Calculated properties

MACE-MPA-0 (machine-learned potential) run on ZnAg7 (space group Pmm2) finished: modulus of rigidity (Hill average) = 23.58 GPa, VRH-averaged elastic modulus E = 64.30 GPa